Simulation summary

Q: What does transition-state theory on r2SCAN+rVV10 give for the reaction O-H* + Hf(NMe2)4 → O-Hf(NMe2)3* + HNMe2 (Hf(NMe2)4 = tetrakis(dimethylamido)hafnium) at a full inhibitor layer of trimethoxy(propyl)silane (bound by Si(nPr)(OMe)3 + H* → SiC5H13O2* + CH4O; 2.5 per nm²), less one molecule per cell, on a-HfO2 slab with 6.7 surface OH per nm² (supercell area 1.19 nm², p_gas = 10 Pa) (remark: not checked against measurements; from a constrained structure, not a true saddle; one patch of a glass that a learned potential made; the top may be a constrained point on the way into the layer; with estimated vibrations)?
A: The lg(r_net / s⁻¹) per site, competing pathways excluded, T = 150 °C is -7.5, the lg(r_net / s⁻¹) per site, competing pathways excluded, T = 250 °C is -7.5 and the lg(r_net / s⁻¹) per site, competing pathways excluded, T = 350 °C is -7.6.

Task: estimate the HSE06 on r2SCAN+rVV10 geometries result for h-BN-like Ga0.75Sc0.25N with 50% Al substitution on the cation sublattice, layers constrained to be planar (unstressed, disorder represented by a single Al24Sc12Ga12N48 quasirandom cell) (remark: not checked against measurements).
Answer: energy relative to the wurtzite-type (B4) structure 173.8 meV per formula unit

Q: What does DFT (r2SCAN) give for migration of the palladium interstitial in TiSi2 (Fddd, no. 70) (c > b > a) (remark: not checked against measurements)?
A: The barrier to long-range 3D migration is 0.98 eV and the formation energy of the highest transition state for Pd migration, referenced to bulk Pd is 2.95 eV.

Task: estimate the harmonic transition-state theory on optB88-vdW//rev-vdW-DF2 result for the reaction CNH2* → NH2* + C* on Si-terminated HfSi(210) (axes b < c < a) (remark: the same calculation in rev-vdW-DF2 missed its lab check on barriers).
Answer: log10 of the forward rate constant in s⁻¹ at 200 °C 0.1, log10 of the forward rate constant in s⁻¹ at 300 °C 2.6 and log10 of the forward rate constant in s⁻¹ at 400 °C 4.4

Q: What does hybrid DFT (HSE06) give for migration of the hydrogen interstitial in alpha-CaF2 (path: the lowest for long-range travel, charge -1) (remark: a rival form or path lies close; not checked against measurements)?
A: The minimum eigenvalue of ΔP_ij = P_ij(saddle) − ⟨P_ij(ground state)⟩, averaged over orientations, P being the elastic dipole tensor (positive for expansion) is 0.8 eV, the middle principal value of the elastic dipole difference between the transition state and the orientational average of the ground state, positive for expansion is 3.3 eV and the largest principal value of the saddle-point elastic dipole tensor relative to the orientationally averaged ground-state dipole tensor (positive for lattice expansion) is 3.8 eV.

Q: What does optB88-vdW//rev-vdW-DF2 give for CH2CCH2(a) → CH2C(a) + CH2(a) on the copper (111) surface (remark: the same calculation in rev-vdW-DF2 missed its lab check)?
A: The transition-state energy relative to the adsorbed reactant is 1.33 eV and the apparent activation energy relative to the gas-phase reactant is 0.76 eV.

Task: estimate the hybrid DFT (HSE06) result for Ge on Si's site next to interstitial Cr in diamond cubic Si (Fd-3m) (charge +1, spin 5/2, about C2v symmetry, nucleus: Si with 4 Si at 2.35 to 2.36 Å, 4.53 Å from the atom with the most spin, mean of 4 alike) (remark: the isotropic part lacks core polarization).
Answer: isotropic hyperfine constant a(²⁹Si) -2.28 MHz and axial spin-dipolar term b of the ²⁹Si A-tensor (A∥ = a_iso + 2b) -0.20 MHz

Task: estimate the DFT (LDA) result for Lu,Ta-codoped polar orthorhombic HfO2 (Pca2₁) with 12.5% Lu and 12.5% Ta on the cation sites (stress-free, one Hf24Lu4Ta4O64 SQS, monodomain, 1 = long axis, 3 = polarization direction with fluorite as the nonpolar reference) (remark: not checked against measurements).
Answer: C44 93 GPa, C55 97 GPa and C66 139 GPa

Task: estimate the DFT (r2SCAN) result for an O atom (bonded to 3 In and 1 Ga; to 3 In without the defect; 2.63 Å from the defect) at interstitial H (charge -1; as H on metal; nearest metals In at 1.8 Å, In at 2.1 Å, In at 2.8 Å, In at 2.8 Å and In at 2.8 Å) in amorphous InGaZnO_x (In/Ga/Zn molar ratio 10/1/1) (remark: not checked against measurements; a learned potential made the glass; usually not the lowest form at this charge; without the cell's charged background, about 0.2 eV higher per unit of positive charge; with the core hole its sign may differ).
Answer: initial-state O 1s core-level shift (CLS) from the mean O binding energy in the defect-free film -0.45 eV and initial-state contribution to the O 1s binding energy shift, referenced to the same atom with no defect present -0.30 eV

Task: estimate the RPBE result for 7 N atoms per nm² between two MnP-type NiSi(010) crystals (stacking from bottom to top, close-packed rows parallel) (remark: the same calculation in r2SCAN missed its lab check; an idealized interface).
Answer: smallest work of separation among the possible fracture planes 1.73 J/m²

Task: estimate the harmonic transition-state theory on RPBE//rev-vdW-DF2 result for cyclopentadiene dehydrogenation (CpH* → (Cp)* + H*) on Ir(211).
Answer: log10 of the forward rate constant in s⁻¹ at 200 °C 4.5, log10 of the forward rate constant in s⁻¹ at 300 °C 5.9, log10 of the forward rate constant in s⁻¹ at 400 °C 7.0, log₁₀(k_−1/s⁻¹), reverse step, per site with θ = 1 for each reacting adsorbate, T = 300 °C 3.8 and log10 of the reactive sticking coefficient at 300 °C 0.0

Task: estimate the r2SCAN + Boltzmann transport (3- and 4-phonon and isotope scattering) result for ZnInGaO4 (R3m) (ordered model, averaged over directions) (remark: not checked against measurements; the real, disordered material conducts heat much less well).
Answer: phonon thermal conductivity at 200 K 43.7 W m-1 K-1, phonon thermal conductivity at 300 K 24.8 W m-1 K-1, phonon thermal conductivity at 400 K 17.2 W m-1 K-1 and phonon thermal conductivity at 600 K 10.8 W m-1 K-1

Q: What does CCSD(T)//PBE0-D3(BJ) give for the gas-phase reaction GaMe2(NMe2) → GaHMe2 + MeN=CH2 (remark: not checked against measurements)?
A: The ΔH^‡(298 K), single step is 165.6 kJ/mol.

Task: estimate the ωB97M-V/C-PCM//B3LYP-D4 result for the transformation of H3PO4 + Si(OH)(OSiH3)(NHSiH3)2 into Si(OH)(NHSiH3)2(OP(O)(OH)2) + SiH3(OH) with H2O as the solvent (non-ionized species at 1 mol·L⁻¹ in pure water, solvent not modeled explicitly) (remark: checked against only a few measurements).
Answer: reaction Gibbs energy Δ_rG at 25 °C 9.8 kJ/mol

Q: What does r2SCAN ΔSCF on r2SCAN+rVV10 geometries give for a C atom (in C2H6NSi; bonded to 2 H, N and Si) of the adsorbed product of the step O-SiH(NMe2)2* → O-SiH(NMeCH2)* + HNMe2 (earlier: SiH(NMe2)3 binds at O-H and loses NMe2 as HNMe2) on amorphous SiO2 surface with OH at an areal density of 4.1 nm⁻² (surface concentration Γ = 0.69 nm⁻²) (remark: not checked against measurements; one small patch, and a learned potential made the glass; the surface is metastable, as it has a lower form; the product may have lower forms)?
A: The C 1s core-level shift (CLS) referenced to C with 3 H and one N as bonded neighbors in the free tris(dimethylamino)silane (3DMAS) molecule is -0.27 eV, the initial-state C 1s CLS (ref.: C bonded to 3 H and N in gas-phase TDMAS, SiH(NMe2)3) is 0.85 eV and the final-state (screening) part of the C 1s shift (relative to C bonded to 3 H and N in gaseous SiH(NMe2)3) is -1.12 eV.

Q: What does r2SCAN+rVV10 give for Te substitutional at the Mo site of freestanding single-layer 2H-MoTe2 (remark: not checked against measurements)?
A: The formation energy when neutral (from solid Te and bcc Mo) is 3.95 eV, the neutral defect formation energy (Mo-rich) is 4.28 eV and the neutral defect formation energy (Te-rich) is 3.29 eV.

Q: What does optB88-vdW//rev-vdW-DF2 give for the surface reaction Al(CH3CH(CH2)CH3)(acac)(ads) → Al(CH3CH(CH2)CH3)(ads) + acac(ads) on RhAl(110) with Al/Rh termination (acac: acetylacetonate) (remark: this method puts whole depositions too far uphill)?
A: The reaction energy E_rxn, non-interacting separate adsorbates is 0.97 eV.

Q: What does ωB97X-D3(BJ) give for the gas-phase ligand exchange ZrCl4 + SiH2Cl2 → ZrHCl3 + SiHCl3?
A: The entropy of reaction at 298 K and 1 bar is 9.1 J/(mol K) and the zero-point vibrational energy contribution to the heat of reaction is -4.2 kJ/mol.

Task: estimate the r2SCAN+rVV10 result for one Pd adatom on free-standing graphene with a ring vacancy, i.e. six atoms of one hexagon missing (adatom at its binding site).
Answer: net Bader charge of Pd 0.40 e, Hirshfeld magnetic moment of Pd 0.04 Bohr magnetons, M_tot 1 Bohr magnetons and nearest-neighbor Pd–C distance 1.89 Å

Task: estimate the r2SCAN+rVV10 result for wurtzite AlN containing 33.3 at.% lutetium relative to total cations ((0001) film, +2% biaxial strain, one Al32Lu16N48 SQS) (remark: not checked against measurements).
Answer: open-circuit LA velocity along c, v_L^D 6.51 km s⁻¹

Q: What does ωB97X-D3(BJ) give for gaseous Ti(SiCl3)Cl3 (name: trichloro(trichlorosilyl)titanium)?
A: The stockholder (Hirshfeld) charge on Ti is 0.35 e, the Hirshfeld charge on the trichlorosilyl ligand is -0.04 e and the Hirshfeld charge per terminal Cl on the central Ti atom is -0.10 e.

Q: What does CCSD(T)//ωB97X-D3(BJ) give for dissociative electron ionisation of an isolated MgF2 molecule giving neutral MgF, F⁺ and 2 outgoing electrons (remark: not checked against measurements)?
A: The thermodynamic energy threshold E_thr at 0 K is 23.37 eV.

Task: estimate the r2SCAN+rVV10//rev-vdW-DF2 result for the reaction Co(PF2)* → Co* + PF2* on Al/Co-terminated CoAl(110) (remark: this method puts whole depositions too far uphill; the energy of spin polarization is rev-vdW-DF2's; the program warned about an electronic state; the slab's lower magnetic state isn't used).
Answer: reaction energy E_rxn, non-interacting separate adsorbates -0.52 eV

Q: What does HSE06 on r2SCAN geometries give for an O atom (bonded to 3 In and 1 Zn at 1.91 to 2.23 Å) in indium zinc oxide (amorphous, 5 In per 1 Zn) (non-defective cell, melt-quench realization 2) (remark: such values missed their lab check; a learned potential made the glass)?
A: The C_Q(¹⁷O) is -1.33 MHz.

Task: estimate the r2SCAN+rVV10 result for Ni_ad on free-standing ML 2H-WS2 (remark: such values missed their lab check).
Answer: transition level ε(+/0) measured from the VBM -0.03 eV, donor ionization energy (+/0) 2.00 eV and ε(+1/0) vs. vacuum -5.98 eV

Task: estimate the rev-vdW-DF2 result for the reaction BH3* + F* → BH2* + HF* on the Mo(321) surface.
Answer: length of the breaking B-H bond in the transition state 1.76 Å, transition-state H–F distance for the bond being formed 1.17 Å, absolute value of the transition-state imaginary frequency, frozen slab 981 cm⁻¹, Bader charge on the adsorbate in the transition state (net) -1.15 e and ZPVE correction to the forward barrier height -0.09 eV

Task: estimate the ωB97M-V//r2SCAN+rVV10 result for the reaction In* + 3 F* + SiI4(g) → In vacancy + InF2I(g) + SiFI3(g) at a top In atom (originally bonded to 3 O and 3 F) on fluorine-terminated bixbyite-type In2O3(111) with a F surface density of 3.4 nm⁻² (periodic surface cell, 1.78 nm² in area) (remark: r2SCAN+rVV10 missed its lab check on which materials etch).
Answer: overall reaction energy per removed atom 5.04 eV

Q: What does ωB97M-V//r2SCAN+rVV10 give for the reaction Zn* + 2 HCl(g) + PMe3(g) → Zn vacancy holding 2 H + ZnCl2(PMe3)(g) at a top Zn atom (originally bonded to 3 O) on bare wz-ZnO(10-10) (periodic surface cell, 1.34 nm² in area) (remark: not checked against measurements)?
A: The overall reaction energy per removed atom is -2.26 eV.

Task: estimate the ωB97M-V//ωB97X-D3(BJ) result for gaseous Co(SiCl3)(CO) (name: carbonyl(trichlorosilyl)cobalt).
Answer: ground state multiplicity M 3

Q: What does ωB97M-V/C-PCM//B3LYP-D4 give for the aqueous cleavage of the W-O bond of WO2(OH)-OWO2OH (a cluster model of WO3) by NH2OH (by its O) (3 further explicit waters, etchant at 1 mol/L, a path on which the metal first binds the new group) (remark: this method missed its lab check; no saddle was found, so a constrained structure stands in for it; in ωB97M-V/SMD it lies below a neighboring minimum, so is no barrier from that side; includes the metal's uptake of water; the metal may hold too few waters; forms with a further bridge, which can be much lower, were left out)?
A: The ΔG(TS3, W–O cleavage) vs. separated reactants at 25 °C is -8.8 kJ/mol.

Q: What does PBE0-D3(BJ)/SMD//B3LYP-D4 give for the cleavage of the Si-N bond in Si(OH)3-NHSiH3 (Si3N4 cluster model) by aqueous F⁻ in the presence of NH4⁺ (3 more waters included explicitly, 1 mol dm⁻³ etchant with its components already associated, proceeds associatively) (remark: this method missed its lab check; the change with temperature is unreliable; ωB97M-V's Si-N barriers are far below those from measured etch rates)?
A: The decadic logarithm of the Eyring–Polanyi rate per bond in s⁻¹ at 80 °C with the pre-formed etchant complex at 1 mol dm⁻³ is 4.9.

Q: What does PBEsol + Boltzmann transport with a constant mean free path give for TaBe2 (Fd-3m) (r2SCAN structure) (remark: not checked against measurements)?
A: The orbital MR (B ⊥ I, Bλ = 100 T nm, three-axis average) is 1.0 %, the orbital MR (B ⊥ I, Bλ = 1000 T nm, three-axis average) is 39 %, the relative resistivity change from orbital motion in a longitudinal magnetic field, averaged over three axes at Bℓ = 100 T nm is 0.47 % and the relative resistivity change from orbital motion in a longitudinal magnetic field, averaged over three axes at Bℓ = 1000 T nm is 13 %.